Pt(CH3)3F3···Al(CH3)2F product complex formed by gas-phase ligand exchange between Pt(CH3)2F4 and Al(CH3)3, S = 0 | ωB97X-D3(BJ) | Pt-F distance (bond that the reaction breaks): 2.19 Å | Pt-F Mayer bond order (bond that the reaction breaks): 0.18 | Al-C distance (bond that the reaction breaks): 4.34 Å | Al-C Mayer bond order (bond that the reaction breaks): 0.00 | Pt-C distance (bond that the reaction forms): 2.07 Å | Pt-C Mayer bond order (bond that the reaction forms): 0.87
gas-phase TS for protolytic formation of Pt(CH3O)F5 from PtF6 and CH3OH with release of HF, step 2 of the 2-step triplet mechanism | ωB97X-D3(BJ) | Pt-F distance (bond that the reaction breaks): 2.39 Å | Pt-F Mayer bond order (bond that the reaction breaks): 0.22 | H-O distance (bond that the reaction breaks): 3.34 Å | H-O Mayer bond order (bond that the reaction breaks): 0.00 | Pt-O distance (bond that the reaction forms): 2.77 Å | Pt-O Mayer bond order (bond that the reaction forms): 0.13